At the WC level, InGaBAlP$_{4}$ [Pm] (remark: doubtful: it includes the strain energy of another functional's geometry) shows an excess enthalpy over a mechanical mixture of Pm InGa$_{2}$AlP$_{4}$ and Pm InB$_{2}$AlP$_{4}$ of 17.72 meV/atom.